| Compound | Symmetry | Case | Method | Remark | Overall reaction energy per atom removed [eV] |
|---|---|---|---|---|---|
| amorphous Al₂O₃ with 7.2 F/nm² | - | reaction Al* + 3 F* + 3 Si(CH3)3(OCH3)(g) → Al vacancy + Al(OCH3)3(g) + 3 SiF(CH3)3(g) at a top Al atom (originally bonded to 2 O and 2 F), 1.11 nm² cell | ωB97M-V//r2SCAN+rVV10 | r2SCAN+rVV10 missed its lab check on which materials etch; one patch of a glass that a learned potential made; the surface is metastable, as it has a lower form | 3.11 |
| LaCl₃ in its bulk form | P63/m | etch reaction LaCl3(s) + THF(g) → LaCl3(THF)(g) | r2SCAN+rVV10 | - | 2.14 |
| α-AlF₃(011̄2) at the pentacoordinated surface site | - | reaction Al* + 3 F* + SiBr4(g) → Al vacancy + AlF2Br(g) + SiFBr3(g) at a top Al atom (originally bonded to 5 F), 1.92 nm² cell | ωB97M-V//r2SCAN+rVV10 | r2SCAN+rVV10 missed its lab check on which materials etch | 5.14 |
| GaF₃(011̄2) slab at its fivefold-coordinated site | - | reaction Ga* + 3 F* + TMEDA(g) → Ga vacancy + GaF3(TMEDA)(g) (TMEDA = tetramethylethylenediamine) at a top Ga atom (originally bonded to 5 F), 2.01 nm² cell | rev-vdW-DF2//r2SCAN+rVV10 | not checked against measurements | 1.71 |
| YF3(010) | - | reaction Y* + 3 F* + 2 H(Me2amd)(g) → Y vacancy + YF(Me2amd)2(g) + 2 HF(g) (Me2amd = N,N'-dimethylacetamidinate) at a top Y atom (originally bonded to 8 F), 1.66 nm² cell | RPBE//r2SCAN+rVV10 | r2SCAN+rVV10 missed its lab check on which materials etch | 4.33 |
| β-ZrF4(100) | - | reaction Zr* + 4 F* + 2 C2H6(g) → Zr vacancy + ZrF2(C2H5)2(g) + 2 HF(g) at a top Zr atom (originally bonded to 6 F), 1.54 nm² cell | rev-vdW-DF2//r2SCAN+rVV10 | r2SCAN+rVV10 missed its lab check on which materials etch | 7.46 |
| HfO₂ in its bulk form | P21/c | etch reaction HfO2(s) + 4 Hacac(g) → Hf(acac)4(g) + 2 H2O(g) | RPBE//r2SCAN+rVV10 | only r2SCAN+rVV10 has a lab check's verdict | 0.47 |
| HfF₄(100) with an extra HfF₄ formula unit | - | reaction Hf* + 4 F* + 2 SiBr4(g) → HfF2Br2(g) + 2 SiFBr3(g) at the added Hf atom (originally bonded to 6 F), 1.52 nm² cell | ωB97M-V//r2SCAN+rVV10 | r2SCAN+rVV10 missed its lab check on which materials etch | 1.46 |
| MgCl₂(101̄4) slab | - | reaction Mg* + 2 Cl* + NH3(g) → Mg vacancy + MgCl2(NH3)(g) at a top Mg atom (originally bonded to 5 Cl), 1.56 nm² cell | rev-vdW-DF2//r2SCAN+rVV10 | not checked against measurements | 1.87 |
| NiCl₂(101̄4) slab | - | reaction Ni* + 2 Cl* + iPrOH(g) → Ni vacancy + NiCl(OiPr)(g) + HCl(g) at a top Ni atom (originally bonded to 5 Cl), 1.44 nm² cell | rev-vdW-DF2//r2SCAN+rVV10 | r2SCAN+rVV10 missed its lab check on which materials etch | 3.15 |
| fluorine-terminated bixbyite-type In₂O₃(111) with a F surface density of 3.4 nm⁻² | - | reaction In* + 3 F* + 3 H2(g) → In vacancy + InH3(g) + 3 HF(g) at a top In atom (originally bonded to 3 O and 3 F), 1.78 nm² cell | r2SCAN+rVV10 | this method missed its lab check on which materials etch | 7.97 |
| CoCl₂(101̄4) slab | - | reaction Co* + 2 Cl* + 2 Hhfac(g) → Co vacancy + Co(hfac)2(g) + 2 HCl(g) at a top Co atom (originally bonded to 5 Cl), 1.49 nm² cell | HSE06-D3(BJ)//r2SCAN+rVV10 | r2SCAN+rVV10 missed its lab check on which materials etch; another spin state is close in energy | 2.33 |
| fluorinated (101̄0) facet of wurtzite-phase ZnO carrying 11.9 F per square nanometre | - | reaction Zn* + 2 F* + HBr(g) → Zn vacancy + ZnFBr(g) + HF(g) at a top Zn atom (originally bonded to 4 F and 1 O), 1.34 nm² cell | ωB97M-V//r2SCAN+rVV10 | r2SCAN+rVV10 missed its lab check on which materials etch; the surface is metastable, as it has a lower form | 1.81 |
| LaF₃ in its bulk form | P-3c1 | etch reaction LaF3(s) + 2 PMe3(g) → LaF3(PMe3)2(g) | ωB97M-V//r2SCAN+rVV10 | only r2SCAN+rVV10 has a lab check's verdict | 3.16 |
| Cl-covered monoclinic HfO₂(1̄11), 9.2 Cl atoms/nm² | - | reaction Hf* + 4 Cl* + 4 HNMe2(g) → Hf vacancy + Hf(NMe2)4(g) + 4 HCl(g) at a top Hf atom (originally bonded to 4 O and 3 Cl), 1.31 nm² cell | RPBE//r2SCAN+rVV10 | r2SCAN+rVV10 missed its lab check on which materials etch; includes the strain of a crowded layer; may include a rearrangement of the surface | 1.88 |
| amorphous AlOF | - | reaction Al* + 3 F* + CH4(g) → Al vacancy + AlF2(CH3)(g) + HF(g) at a top Al atom (originally bonded to 4 F and 2 O), in a rebuilt form of the surface, 1.39 nm² cell | r2SCAN+rVV10 | this method missed its lab check on which materials etch; one site of one small amorphous model | 7.35 |
| fluorinated β-Ga2O3(010), with 11.6 F per nm² | - | reaction Ga* + 3 F* + 2 Al(CH3)3(g) → Ga vacancy + GaF(CH3)2(g) + 2 AlF(CH3)2(g) at a top Ga atom (originally bonded to 3 F and 2 O), 1.37 nm² cell | rev-vdW-DF2//r2SCAN+rVV10 | r2SCAN+rVV10 missed its lab check on which materials etch; the surface is metastable, as it has a lower form | 1.26 |
| HfOF₂ (amorphous) | - | reaction Hf* + 4 F* + 2 SiCl4(g) → Hf vacancy + HfF2Cl2(g) + 2 SiFCl3(g) at a top Hf atom (originally bonded to 6 F), 1.39 nm² cell | rev-vdW-DF2//r2SCAN+rVV10 | r2SCAN+rVV10 missed its lab check on which materials etch; one site of one small amorphous model | 1.71 |
| BaF₂(111) slab | - | reaction Ba* + 2 F* + HI(g) → Ba vacancy + BaFI(g) + HF(g) at a top Ba atom (originally bonded to 7 F), 1.48 nm² cell | r2SCAN+rVV10 | this method missed its lab check on which materials etch | 5.54 |
| MnCl₂ in its bulk form | R-3m | etch reaction MnCl2(s) + 2 PMe3(g) → MnCl2(PMe3)2(g) | rev-vdW-DF2//r2SCAN+rVV10 | only r2SCAN+rVV10 has a lab check's verdict | -0.16 |
| fluorinated anatase TiO₂(101) at an F density of 10.3 per nm² | - | reaction Ti* + 4 F* + 3 Sn(acac)2(g) → Ti vacancy + TiF(acac)3(g) + 3 SnF(acac)(g) at a top Ti atom (originally bonded to 4 O and 2 F), 1.16 nm² cell | HSE06-D3(BJ)//r2SCAN+rVV10 | r2SCAN+rVV10 missed its lab check on which materials etch | 3.81 |
| bulk PbF2 | Fm-3m | etch reaction PbF2(s) + 2 Hhfac(g) → Pb(hfac)2(g) + 2 HF(g) | r2SCAN+rVV10 | - | 1.75 |
| crystalline Rh | Fm-3m | etch reaction Rh(s) + Hacac(g) → Rh(acac)(g) + 0.5 H2(g) | RPBE//r2SCAN+rVV10 | only r2SCAN+rVV10 has a lab check's verdict; another spin state is close in energy | 3.47 |
| MgF₂(110) slab | - | reaction Mg* + 2 F* + 2 SiBr4(g) → Mg vacancy + MgBr2(g) + 2 SiFBr3(g) at a top Mg atom (originally bonded to 5 F), 1.58 nm² cell | ωB97M-V//r2SCAN+rVV10 | r2SCAN+rVV10 missed its lab check on which materials etch | 4.28 |